According to r2SCAN meta-GGA, Sc at the Σ17 (530)[001] symmetric tilt grain boundary in bcc Mo (most stable site, one solute atom per 0.87 nm²) has a nearest Mo neighbor distance of the Sc solute of 2.74 angstrom, a Bader partial charge of the Sc impurity atom of 1.43 e and a Voronoi cell volume of the Sc solute of 18.7 Å³.